crystal; symmetry; system; theory; calculated band gap [eV]
Rh3IrAl4; P4/mmm; at 5 GPa; r2SCAN meta-GGA; 0.00
trigonal Li9Mg2CdO3; No. 164; -; vdW-DF-cx; 0.00
tetragonal Ba2PdHg3Ga4; No. 115; -; r²SCAN+SOC; 0.00
orthorhombic CoNi5Si6; No. 25; -; HSE06 hybrid DFT; 0.00
trigonal CoAu2In2; No. 164; -; r2SCAN meta-GGA; 0.00
triclinic C4H12I4N2; No. 2; at 3 GPa; rVV10; 1.42
triclinic Cu4In2Al2S6TeSe; No. 1; at 0.5 GPa; r2SCAN meta-GGA; 0.98
Hf2Zr2Se7Te; Pm; -0.75% uniaxial strain along [100]; HSE06+D3; 0.40